When hydrolytic cleavage of the silicon–nitrogen bond of the SiCN model compound SiF3-NHSi(CH3)3 by H2O in an aqueous medium (3 additional explicit water molecules, pure water, associative mechanism) is calculated with r2SCAN-D4/SMD//B3LYP-D4 (remark: this method missed its lab check; rough, as its top isn't a saddle; ωB97M-V's Si-N barriers are far below those from measured etch rates), the activation free energy at 25 °C (largest rise from the reactants or any earlier minimum) is 25.2 kJ mol⁻¹ and the lg(k/s⁻¹) per bond from Eyring theory in pure H2O at 25 °C is 8.4.
We ran r2SCAN+rVV10 on zinc blende BeO doped with 4.17% Mg on the cation sites (0 GPa, Be46Mg2O48 quasirandom supercell, single configuration) and found that its average AIM (Bader) charge of Be is 1.75 e, its average AIM (Bader) charge of Mg is 1.72 e and its average AIM (Bader) charge of O is -1.75 e.
When the reaction CH3CH2OH* → CH2CH2OH* + H* on Ru(0001) precovered with 0.6 cymene per nm² (1.59 nm² cell, cymene: p-cymene) is calculated with harmonic transition-state theory on RPBE//rev-vdW-DF2 (remark: any barrier to entering the layer is left out), the log10 of the reactive sticking probability at 300 °C, assuming no blocking by the layer is -12.2.
When the GaN(110) surface in F-43m (19.1 Å slab model cleaved across an interlayer gap of 1.59 Å, relaxed with (1×1) periodicity, each face ending in Ga and N, Ga atom 1.56 Å deeper than the atom nearest the vacuum) is calculated with r2SCAN meta-GGA, the outward displacement from the ideal bulk position is 0.05 Å, the magnitude of the lateral shift from the unrelaxed bulk position is 0.01 Å, the Bader charge is 1.60 e and the nearest Ga–N separation is 1.938 Å.
When one impact of a neutral 25 eV Xe atom on amorphous SiO2 with 4.1 Si-CH3 per nm² (incident along the normal, aimed at a point 0.1 Å from the highest Si atom, on a line that passes 1.28 Å from H 1.7 Å above the top and 1.40 Å from C 0.8 Å above the top, slab at 0 K, depths below the host's highest atom, negative above it) is calculated with r2SCAN molecular dynamics (remark: the total energy wasn't well conserved; one trajectory, not a mean; a learned potential made the glass), the increase in potential energy at t = 1.3 fs is -0.01 eV, the increase in potential energy at t = 11.8 fs is 0.05 eV, the increase in potential energy at t = 22.3 fs is 0.43 eV, the increase in potential energy at t = 32.8 fs is 1.22 eV, the increase in potential energy at t = 44.8 fs is 2.62 eV and the increase in potential energy at t = 56.8 fs is 6.55 eV.
We ran r2SCAN meta-GGA on an yttrium dopant on a hafnium site paired with a fluorine dopant on an oxygen site in HfO2 in Pca21 (ground-state configuration in each charge state) (remark: the supercell may bias an open shell's anisotropy; not checked against measurements) and found that its dE_f/dε_∥ ((001) biaxial strain, tension positive, charge state +1, E_F = E_VBM) is -113 meV/% and its dE^f/dε under [100] uniaxial tension, charge state +1, E_F = E_V is -19 meV/%.
When HCO* dissociating to CO* + H* on Al/Cu-terminated η2-CuAl(001) (b < c < a) is calculated with rev-vdW-DF2 (remark: not checked against measurements), the reaction energy at infinite separation of the adsorbed species is 0.73 eV.
We ran r2SCAN+rVV10 on the reaction Si-C + H2S → Si-SH + H-C of one molecule with one Si-C bond in amorphous SiOCN containing 11 atomic percent hydrogen (modeled as Si40O40N18C10H14) (at one 1.98 Å bond picked for a low transition state and for a low product, with the attacked Si bonded to 2 O, 1 N and 1 C, and the leaving C to 2 H and 2 Si at angles of 97°, 109° and 140° to the bond, in the product) (remark: the glass is a bond-switching model) and found that its QTAIM charge of the attacked Si center is 3.09 e, its net Bader charge on the departing C is -0.81 e, its AIM charge on the sulfur atom from the reactant molecule is -0.64 e and its transferred-H Bader charge is 0.06 e.
We ran r2SCAN meta-GGA on the 14 O atoms (those within 4 Å of the defect) at an O vacancy (charge +2; the missing O was bonded to 1 In and 2 Ga; nearest metals Ga at 2.1 Å, In at 2.1 Å, Ga at 2.6 Å, Ga at 3.0 Å and In at 3.5 Å) in amorphous InGaZnO_x (In/Ga/Zn molar ratio 1/4/1) (remark: not checked against measurements; a learned potential made the glass; without the cell's charged background, about 0.2 eV higher per unit of positive charge) and found that its initial-state contribution to the mean oxygen 1s binding-energy shift from the same atoms in the absence of the defect is 0.23 eV.
We ran PBEsol on HSE06 geometries on sulfur on a lattice site paired with nitrogen on a lattice site in Si (charge 0, spin 1/2, about C3v symmetry, nucleus: Si with 4 Si at 2.35 to 2.38 Å, 3.8 Å from the atom with the most spin, mean of 6 alike) (remark: the cell is far too small for this state; sensitive to the k-mesh) and found that its site spin magnetisation (Voronoi-cell integration) is 0.011 electrons.
When H bound to the B vacancy in HfB2 in P6/mmm (H coordinated by 1 B) is calculated with PBEsol on rescaled r2SCAN geometries (remark: not checked against measurements), the binding energy of interstitial hydrogen to the vacancy excluding ZPE (positive for attraction) is 1.92 eV and the vacancy trap binding energy for the hydrogen interstitial (attraction positive, r2SCAN ZPVE included) is 2.00 eV.
We ran RPBE on r2SCAN geometries on one impact of a neutral 5 eV Cl atom on clean Mo(110) surface (0 K slab, normal-incidence trajectory whose line lies 0.87 Å from one Mo at the top and 0.84 Å from another Mo 2.1 Å under the top, taken at the projectile's force maximum) (remark: not checked against measurements; one trajectory, not a mean) and found that its potential energy referenced to the undisturbed surface and a distant projectile is 2.15 eV.